First-principles data

PBEsol gives Na4AgF4Br (space group Cm) (remark: doubtful: the cell and its end members may not have kept one structure) an energy of mixing from Ag5F4Br and Na5F4Br in the I4/m structure of 0.025 meV/atom.